DFT results

Within vdW-DF-cx, BaS<sub>3</sub>Sn (Pm-3m) (pressurized to 12 GPa) is found to have a Hill-averaged Poisson ratio of 0.311, a polycrystalline longitudinal elastic wave velocity v<sub>l</sub> of 5.785 km s⁻¹, a transverse wave speed c<sub>T</sub> in a polycrystalline solid of 3.027 km s⁻¹ and a Debye temperature (elastic) of 356.2 K.
cubic perovskite BaMoO<sub>3</sub> (Pm-3m) was studied in hybrid DFT (HSE06), where its Hill-averaged Poisson ratio equals 0.275, its polycrystalline longitudinal elastic wave velocity v<sub>l</sub> equals 6.913 km s⁻¹, its transverse wave speed c<sub>T</sub> in a polycrystalline solid equals 3.852 km s⁻¹ and its Debye temperature (elastic) equals 544.1 K.
antifluorite Mg<sub>2</sub>Sn (Fm-3m) was studied in DFT (PBEsol), where its Hill-averaged Poisson ratio equals 0.231, its polycrystalline longitudinal elastic wave velocity v<sub>l</sub> equals 4.768 km s⁻¹, its transverse wave speed c<sub>T</sub> in a polycrystalline solid equals 2.820 km s⁻¹ and its Debye temperature (elastic) equals 315.8 K. Experiment gives it a Debye temperature of 240 K (300 K).
Within hybrid DFT (HSE06), As<sub>2</sub>La<sub>4</sub>NbTe (P2/m) is found to have a Hill-averaged Poisson ratio of 0.308, a polycrystalline longitudinal elastic wave velocity v<sub>l</sub> of 3.813 km s⁻¹, a transverse wave speed c<sub>T</sub> in a polycrystalline solid of 2.007 km s⁻¹ and a Debye temperature (elastic) of 213.3 K.
Cr3Sn (Pm-3n) was studied in DFT (PBEsol), where its Hill-averaged Poisson ratio equals 0.305, its polycrystalline longitudinal elastic wave velocity v<sub>l</sub> equals 6.357 km s⁻¹, its transverse wave speed c<sub>T</sub> in a polycrystalline solid equals 3.369 km s⁻¹ and its Debye temperature (elastic) equals 473.7 K.
Br<sub>6</sub>Cs<sub>2</sub>Np (Fm-3m) was studied in DFT (PBEsol) (remark: not the ground state), where its Hill-averaged Poisson ratio equals 0.272, its polycrystalline longitudinal elastic wave velocity v<sub>l</sub> equals 1.887 km s⁻¹, its transverse wave speed c<sub>T</sub> in a polycrystalline solid equals 1.056 km s⁻¹ and its Debye temperature (elastic) equals 105.5 K.
Within hybrid DFT (HSE06), Rb3CrH6 (Fm-3m) is found to have a Hill-averaged Poisson ratio of 0.260, a polycrystalline longitudinal elastic wave velocity v<sub>l</sub> of 3.576 km s⁻¹, a transverse wave speed c<sub>T</sub> in a polycrystalline solid of 2.038 km s⁻¹ and a Debye temperature (elastic) of 260.2 K.
Within DFT (PBEsol), CsCuSe (P63/mmc) (on the lattice of TlCuSe) (remark: doubtful) is found to have a Hill-averaged Poisson ratio of 0.316.